Calculated properties

zincblende aluminum phosphide [#216], S_P, charge +1 by r2SCAN meta-GGA => radial distance R of the 4 nearest Al atoms from S 2.44 Å, force constant k of the S–Al stretch (4 nearest Al atoms) 2.7 eV/Å²
α-alumina [#167], S_O, neutral by r2SCAN meta-GGA => radial distance R of the 2 nearest Al atoms from S 2.09 Å, force constant k of the S–Al stretch (2 nearest Al atoms) 16.3 eV/Å², distance from S to each of its 3rd to 4th closest Al neighbors 2.18 Å, S–Al bond-stretching force constant k (3rd–4th closest Al atoms) 10.7 eV/Å²